Task: estimate the HSE06 result for RaScF5 (space group Cmcm).
Answer: calculated least direct gap 7.68 eV, calculated band gap with spin-orbit coupling 7.59 eV and calculated least direct gap with spin-orbit coupling 7.59 eV

Task: estimate the HSE06 result for BiN3O9 (space group P21/c).
Answer: calculated least direct gap 5.11 eV, calculated band gap with spin-orbit coupling 4.56 eV and calculated least direct gap with spin-orbit coupling 4.58 eV

Q: What does GW (G0W0@r²SCAN) give for LiAsF6·H2O (space group Imma)?
A: The calculated least direct gap is 10.48 eV, the quasiparticle weight at valence top is 0.84, the quasiparticle weight at conduction bottom is 0.88, the calculated band gap with spin-orbit coupling is 10.49 eV and the calculated least direct gap with spin-orbit coupling is 10.49 eV.

Q: What does HSE06 give for Tl3OsCl7 (space group Cm)?
A: The calculated least direct gap is 1.38 eV.